formula; symmetry; theory; average volume per atom [Å³ per atom]
KAl2SbO6; P2/m; DFT (r2SCAN); 13
Zn₂CoF₆; C2, #5; r2SCAN+U; 13
Ti2SiO6; P222; DFT (r2SCAN); 13
AlRhO₃; P6₃/mmc, #194; DFT (r2SCAN); 10
CaIn2; Fd-3m; DFT (r2SCAN); 27
Ag2Pd3S4; P21/c; DFT (r2SCAN); 18
MoO(OH); Pmn2₁, #31; r2SCAN+U; 9
Fr2HgO2; P42/mnm; DFT (r2SCAN); 36